{"compound": "a-InGaZnO (In:Ga:Zn = 1:1:2)", "system": "O atom (of a hydroxyl; neighbours Ga at 1.93 Å (which has 4 O), Zn at 2.06 Å (4 O), In at 2.31 Å (6 O); H at 0.982 Å; 0.98 Å from the defect) at interstitial H (charge +1; as a hydroxyl; nearest metals Ga at 2.4 Å, Zn at 2.5 Å, Ga at 2.7 Å, Zn at 2.8 Å and In at 2.9 Å), broadening width 1 eV, energies corrected to reproduce the experimental peak in ZnO", "method": "r2SCAN with half a core hole", "remark": "such values missed their lab check; a learned potential made the glass", "onset of the O K-edge absorption (where the cross-section reaches 0.25 Mb) [eV]": 534.40, "centroid of the O K-edge absorption (over 528 to 548 eV) [eV]": 540.30, "peak energy of the O K-edge absorption (the only peak) [eV]": 539.7}
{"compound": "PtSSe (Se-Pt-S from the bottom) on SnS2 bilayer sliding from AbC AcB to AbC BaC stacking", "system": "stacking listed bottom to top, anions in uppercase, layers strained to a common in-plane lattice constant", "method": "DFT (LDA)", "remark": "not checked against measurements", "peak interlayer shear stress (out of AbC AcB stacking) [MPa]": 502}
{"compound": "La2O3 in non-crystalline form", "system": "reaction La-O + NH3 → La-NH2 + H-O of one molecule with one La-O bond, at one 2.55 Å bond picked for a low transition state, with the attacked La bonded to 6 O, and the leaving O to 4 La at angles of 89°, 94° and 122° to the bond, with the molecule beside it, before it reacts", "method": "r2SCAN+rVV10", "remark": "a learned potential made the glass; other bonds change too", "distance from the attacked La to the leaving O [Å]": 2.38, "distance from the attacked La to the molecule's N [Å]": 3.18, "distance from the molecule's N to the transferred H [Å]": 1.06, "distance from the leaving O to the transferred H [Å]": 1.70}
{"compound": "fluorinated bixbyite In2O3(111), with 3.4 F per nm²", "system": "ligand transfer F* + Al(CH3)3 → CH3* + AlF(CH3)2, which hands CH3 to a top In atom (originally bonded to 3 O and 3 F; already with 1 CH3 in place of as many F), 1.78 nm² cell", "method": "r2SCAN+rVV10", "remark": "other bonds change too; the reagent may bind far more strongly at the surface's O", "zero-point correction to the activation barrier (from the adsorbed state) [eV]": 0.02}
{"compound": "Sn at the Σ13 (31-40)[0001] symmetric tilt grain boundary in hcp Ru", "system": "substituting on the most compressed Ru site, one solute atom per 0.83 nm²", "method": "DFT (r2SCAN)", "remark": "this method missed its lab check", "segregation energy from a substitutional site in bulk Ru (negative if bound) [eV]": -0.33}
{"compound": "clean W(110) surface", "system": "surface W atom (bonded to 10 W, and to W of the adsorbate; level with the adsorbate-free surface's top heavy atom; one of 2 alike) beside the adsorbed product of the step WF4* → WF3* + F* (earlier: WF6 dissociates at its bond to F, then the fragment gives F to the face), surface coverage 0.88 nm⁻²", "method": "r2SCAN+rVV10", "remark": "the product may have lower forms", "shortest bond length W-W [Å]": 2.67, "longest bond length W-W [Å]": 3.26, "bond length W-W (to the adsorbate) [Å]": 2.57}
{"compound": "gas-phase dissociation MnCp(CO)(NH3) → Mn(CO)(NH3) + Cp", "method": "PBE0-D3(BJ)//ωB97X-D3(BJ)", "remark": "not checked against measurements; a ground state's spin is unsure", "bond dissociation energy at 0 K [eV]": 3.28}
{"compound": "Ga in place of one Al atom in the top plane of the Al-terminated NiAl(100) surface", "method": "rev-vdW-DF2", "remark": "this method missed its lab check on pure metals", "segregation energy (from the like site 5.7 Å deep, negative if this site is favored) [eV]": -0.45}
{"compound": "HF2⁻-induced Si–C bond scission in Si(OH)3–CH3 (low-k OSG cluster model) in aqueous solution", "system": "associative pathway, 6 additional explicit waters, etchant concentration 1 mol/L", "method": "LC-ωPBE-D3(BJ)/SMD//B3LYP-D4", "remark": "this method missed its lab check", "Gibbs energy of the reactant complex relative to the separated reactants (25 °C) [kJ/mol]": 9.2, "Gibbs energy of the first transition state relative to the separated reactants (Si-F forms, 25 °C) [kJ/mol]": 69.2, "Gibbs energy of the intermediate relative to the separated reactants (adduct, 25 °C) [kJ/mol]": 48.5, "Gibbs energy of the second transition state relative to the separated reactants (Si-C breaks and H transfer, 25 °C) [kJ/mol]": 156.6, "Gibbs energy of the product complex relative to the separated reactants (25 °C) [kJ/mol]": -84.3}
{"compound": "the gas-phase ligand exchange ScCp2Cl + Zn(C2H5)2 → Sc(C2H5)Cp2 + Zn(C2H5)Cl", "method": "collision-limit rate theory on PBE0-D3(BJ)//ωB97X-D3(BJ)", "remark": "not checked against measurements; no saddle was found, and the real rate may be far lower", "log10 of an upper bound on the rate constant in cm³ molecule⁻¹ s⁻¹ (100 °C, high-pressure limit)": -19.0, "log10 of an upper bound on the rate constant in cm³ molecule⁻¹ s⁻¹ (200 °C, high-pressure limit)": -17.1, "log10 of an upper bound on the rate constant in cm³ molecule⁻¹ s⁻¹ (300 °C, high-pressure limit)": -15.9, "log10 of an upper bound on the rate constant in cm³ molecule⁻¹ s⁻¹ (400 °C, high-pressure limit)": -15.0}
{"compound": "InGaZnO4 in the R3m structure with 6.25% Br occupancy of the O positions (dopant density 3.1×10²¹ cm⁻³)", "system": "Ga and Zn in separate layers, periodic neutral dopants, site beside 1 Ga and 3 Zn, undoped r2SCAN lattice, site symmetry 3m, no SOC", "method": "DFT (r2SCAN)", "remark": "not checked against measurements; the structure may be peculiar to so small a cell", "number of free electrons per dopant": 1}
{"compound": "Cu", "space_group": "Fm-3m", "system": "Zr-Cl pair (Zr on Cu's site and Cl on Cu's site), 108-site supercell", "method": "PBEsol on rescaled r2SCAN geometries", "remark": "not checked against measurements; only an order of magnitude, with no vibrational entropy", "log10 of the equilibrium pairing constant (the pairs' concentration over the product of the lone atoms', all per host atom, in dilute solution at 100 °C)": 5.6, "log10 of the equilibrium pairing constant (the pairs' concentration over the product of the lone atoms', all per host atom, in dilute solution at 400 °C)": 3.6}
{"compound": "HfSiO4 in non-crystalline form", "system": "reaction Hf-O + CH3OH → Hf-OCH3 + H-O of one molecule with one Hf-O bond, scission of a representative 2.02 Å bond, with 6 O around the attacked hafnium and 3 Hf around the leaving oxygen, whose other bonds lie 113° and 147° from it", "method": "PBE0-D3(BJ) on r2SCAN+rVV10 geometries", "remark": "barely checked against measurements; a learned potential made the glass; other bonds change too; probably about 0.2 eV too low, to judge by coupled cluster on molecules; the search is unsure in glasses with a metal; includes the molecule's move from another atom, where it may react more easily; the attacked bond doesn't fully break", "activation barrier (from the molecule's lowest state beside the bond) [eV]": 0.78}
{"compound": "AlN", "system": "complex formed by zirconium at the aluminum position and a vacant nitrogen site (ZrAl–VN), charge 0, spin 1, about Cs symmetry, nucleus: N with 4 Al at 1.87 to 1.91 Å, 3.56 Å from the atom with the most spin, mean of 2 alike", "method": "r2SCAN on HSE06 geometries", "remark": "the sign means little, as η is near 1", "quadrupole coupling eQVzz/h of ¹⁴N [MHz]": -0.14}
{"compound": "orthorhombic ZrO2", "space_group": "Pca21", "system": "polar orthorhombic, axes b < c < a, shear on the (110) plane along [001], other stress components relaxed", "method": "DFT (r2SCAN)", "stiffness of the softest long-wavelength acoustic wave (at 7.9% shear strain) [GPa]": 5.6}
{"compound": "bare Ta(110)", "system": "C atom (in C5O5W; bonded to O and W, and to 3 Ta of the surface; one of 3 alike) of reacted W(CO)6 (split into C5O5W (on Ta) and CO (on Ta)), coverage 0.81 per nm²", "method": "RPBE ΔSCF on r2SCAN+rVV10 geometries", "remark": "its lab check passed, but had no case like this; other products may be lower", "core-level C 1s binding energy (from the Fermi level, calibrated to one measured line) [eV]": 284.48}
{"compound": "β-Si3N4(0001) with 6.0 NH2 and 6.0 NH per nm²", "system": "band of the symmetric N-H stretch of weakly hydrogen-bonded NH2 bonded to Si (one mode per cell) at the reacting site before the step N-HfCl(NH2)2* + NH3 → N-Hf(NH2)3* + HCl (earlier: HfCl4 binds at N-H and loses Cl as HCl, then NH3 replaces the grafted group's Cl with NH2, releasing HCl (twice)), 1.5 nm² cell", "method": "r2SCAN+rVV10", "remark": "not checked against measurements", "infrared intensity (per cell, field normal to the surface) [km/mol]": 1.7}
{"compound": "(101) surface of α-cristobalite SiO2 with 4.9 Q³ silanols per nm²", "system": "reaction O-H* + O-Mg(C5H5)* → (O)2Mg* + CpH (later ligand exchange; following O-H* + MgCp2 → O-Mg(C5H5)* + CpH; the grafted Mg is bonded to one O and one OH of the surface), in-plane supercell area of 1.63 nm²", "method": "RPBE//r2SCAN+rVV10", "remark": "not checked against measurements; may be largely strain", "reaction energy (to the separated products) [eV]": 0.30, "reaction energy (to the adsorbed products, before desorption) [eV]": 0.07, "desorption energy of the gaseous product [eV]": 0.23}
{"compound": "a free-standing (001) film of 6 cation layers cut from θ (C2/m) Al2O3", "system": "indexed on a 11.8 × 2.9 × 5.6 Å cell, 2×1 cell, with 2 HF taken up on each face per 34 Å² cell", "method": "one-shot HSE06 on r2SCAN+rVV10 orbitals and geometries", "remark": "not checked against measurements", "energy change from the bare film (per HF taken up, negative if favorable) [eV]": -2.791}
{"compound": "InAl3As4", "space_group": "P-43m", "system": "Au on In's site, an ordered alloy", "method": "DD-RSH-CAM", "remark": "spin-orbit coupling matters here, and is left out; less sure for a partly filled d or f shell", "transition level above valence band (-1/-2) [eV]": 1.15, "transition level below conduction band (-1/-2) [eV]": 1.11}
{"compound": "aqueous cleavage of the Si-O bond of Si(CH=CH2)(CH3)2-OSiH3 (a cluster model of a silylated oxide or low-k film) by HF2⁻", "system": "associative pathway, 3 additional explicit waters, etchant concentration 1 mol/L", "method": "ωB97M-V/SMD//B3LYP-D4", "remark": "this method missed its lab check", "electronic energy of the reactant complex relative to the separated reactants [kJ/mol]": -28.8, "electronic energy of the first transition state relative to the separated reactants (Si-F forms and 2 H transfers) [kJ/mol]": 15.9, "electronic energy of the intermediate relative to the separated reactants (adduct) [kJ/mol]": 7.5, "electronic energy of the second transition state relative to the separated reactants (Si-O breaks and H transfer) [kJ/mol]": 11.1, "electronic energy of the product complex relative to the separated reactants [kJ/mol]": -33.7}
{"compound": "cubic CdS", "space_group": "F-43m", "system": "interstitial lithium atom (Li_i), using elemental reference phases for the atomic chemical potentials", "method": "hybrid DFT (HSE06)", "remark": "a lower state may be missing; not checked against measurements", "formation energy with Fermi level in mid gap [eV]": -1.76, "most stable charge with Fermi level in mid gap [e]": 1, "formation energy with Fermi level at valence band top (charge +1) [eV]": -2.82}
{"compound": "a-InGaZnO (In:Ga:Zn = 3:2:1)", "system": "O atom (bonded to 3 In; 2.05 Å from the defect) at interstitial H (charge +1; as a hydroxyl; nearest metals Zn at 2.3 Å, In at 2.4 Å, In at 2.6 Å, In at 2.7 Å and In at 3.5 Å)", "method": "DFT (r2SCAN)", "remark": "such values missed their lab check; a learned potential made the glass", "quadrupole coupling C_Q of ¹⁷O [MHz]": 4.77, "field-gradient asymmetry η": 0.16}
{"compound": "Al(CH3)2* dissociation into Al(CH3)* and CH3* on Co(0001)", "method": "rev-vdW-DF2", "remark": "this method puts whole depositions too far uphill", "reaction energy (each species adsorbed separately) [eV]": -0.54}
{"compound": "a-InGaZnO (In:Ga:Zn = 1:4:1)", "system": "O atom (bonded to 1 In and 2 Ga; 2.63 Å from the defect) at an O vacancy (charge 0; the missing O was bonded to 1 In and 3 Ga; nearest metals Ga at 1.5 Å, Ga at 2.0 Å, Ga at 2.4 Å, In at 2.5 Å and Ga at 3.2 Å)", "method": "HSE06 on r2SCAN geometries", "remark": "such values missed their lab check; a learned potential made the glass", "quadrupole coupling C_Q of ¹⁷O [MHz]": 5.60}
{"compound": "Ga–N bond cleavage in Ga(NH2)2(NH3)-NHGa(NH2)2(NH3) (a cluster model of GaN) by F⁻ in aqueous solution", "system": "3 additional explicit water molecules, 1 M etchant, pathway in which the metal first binds the incoming group", "method": "ωB97M-V/SMD//B3LYP-D4", "remark": "this method missed its lab check; includes the metal's uptake of water; the metal may hold too few waters; forms with a further bridge, which can be much lower, were left out", "electronic energy of the reactant complex relative to the separated reactants [kJ/mol]": -134.6, "electronic energy of the first transition state relative to the separated reactants (Ga-F forms) [kJ/mol]": -92.2, "electronic energy of the intermediate relative to the separated reactants (with the bond whole and a new group other than water on the metal) [kJ/mol]": -105.0, "electronic energy of the second transition state relative to the separated reactants (Ga-N breaks) [kJ/mol]": -80.2, "electronic energy of the product complex relative to the separated reactants [kJ/mol]": -98.4}
{"compound": "4H-SiC", "system": "complex formed by nitrogen at the carbon position and oxygen at the carbon position (NC–OC), hexagonal and quasi-cubic C sites, net spin 1 μB at charge 0 and 0 μB at charge -1, metastable configuration at charge -1", "method": "HISS", "remark": "one charge is never the lowest (negative U); such values missed their lab check", "emission width at 0 K (hole capture at charge -1) [eV]": 0.49}
{"compound": "polar orthorhombic (Pca21) Hf0.5Zr0.5O2 with Sr on 3.12% of the cation sites and compensating vacancies on 1.56% of the O sites", "system": "film constrained in plane to the (111) net of the polar phase, biaxially strained by +2%, own lowest-energy orientation, alloy modeled by one Zr16Hf15SrO63 SQS", "method": "DFT (LDA)", "remark": "not checked against measurements", "shortest edge of the pseudocubic cell [Å]": 5.046, "middle edge of the pseudocubic cell [Å]": 5.069, "longest edge of the pseudocubic cell [Å]": 5.246}
{"compound": "polar Pca2_1 Hf0.5Zr0.5O2(001) slab between the Ti faces of two TiN(111) electrodes shorted together", "system": "8 cation planes thick, ordered alloy, rock-salt TiN strained to fit the film, abrupt single-domain model, polarization counted from cubic fluorite, with Zr in place of all the outermost cations at its top interface, at the bottom electrode", "method": "PBEsol on r2SCAN+rVV10 geometries", "remark": "the same calculation in r2SCAN+rVV10 missed its lab check; electrons in the film probably pin an interface's barrier; includes any change in the interface's bonding", "change in the electron barrier on polarization switching (pointing away from the electrode minus toward it) [eV]": 0.39}
{"compound": "dissociation step Co(CO)4(ad) → Co(CO)3(ad) + CO(ad) on Co/Si-terminated CoSi(100) precovered with 13.7 × 10¹⁴ Si atoms/cm²", "system": "in-plane cell area 1.17 nm²", "method": "RPBE//rev-vdW-DF2", "remark": "the surface itself rearranges; the saddle has no imaginary mode on a rigid slab", "activation barrier from the adsorbed reactant [eV]": 0.22}
{"compound": "amorphous In-Ga oxide (In:Ga = 1:2)", "system": "O atom (bonded to 3 Ga; 3.28 Å from the defect) at an O vacancy with one H 3.4 Å away (charge +1; as H on metal; the missing O was bonded to 1 In and 3 Ga; the metals nearest to the vacant site are Ga at 1.8 Å, Ga at 2.0 Å, Ga at 2.2 Å, In at 2.7 Å and Ga at 3.3 Å)", "method": "DFT (r2SCAN)", "remark": "such values missed their lab check; a learned potential made the glass", "quadrupole coupling C_Q of ¹⁷O [MHz]": 5.27, "field-gradient asymmetry η": 0.09}
{"compound": "O interstitial in amorphous In-Zn-O (In:Zn = 2:1)", "system": "site whose q = 0 relaxed structure is a peroxide, In–O distances 2.21 and 2.37 Å to one O and 2.18 and 2.18 Å to its partner, n-type limit with E_F at the CBM, ½O2 reservoir", "method": "DFT (r2SCAN)", "remark": "a learned potential made the glass; not checked against measurements, and a related check on crystals missed; a single hole may be bound too weakly; one site in one model; includes a lasting rearrangement of the glass", "formation energy (charge -1) [eV]": 0.35}